crystal  space group  system  theory  remark  distance from the Ca atom to its nearest neighbour, As (charge +1) [Å]  displacement of the Ca atom from the lattice site (charge +1) [Å]  distance from the Ca atom to its nearest neighbour, As (charge 0) [Å]  displacement of the Ca atom from the lattice site (charge 0) [Å]  distance from the Ca atom to its nearest neighbour, As (charge -1) [Å]  displacement of the Ca atom from the lattice site (charge -1) [Å]
AlAs<sub>8</sub>Ga<sub>7</sub>  F-43m, no. 216  calcium substituting for aluminum, atomically ordered alloy  DD-RSH-CAM  this charge state isn't settled  2.74  0.82  2.72  0.57  2.71  0.09